Simulation summary

Compound & Case & Theory & Remark & net GPC (Ni, 400 °C) [atoms/nm²] \\
\hline
thermal ALD of Ni on Ni(111) from Ni(Me-amd)2, then H$_2$O & doses: 10 Pa for 2 s then 100 Pa for 10 s, with 5 s purges, Me-amd: N,N'-dimethylacetamidinate & a mean-field microkinetic model on r2SCAN+rVV10//rev-vdW-DF2 (worse than guessing on published processes) & this model missed its lab check; the model has no sink for the precursor's carbon, so any that stays limits growth; self-limited growth & 3.1 \\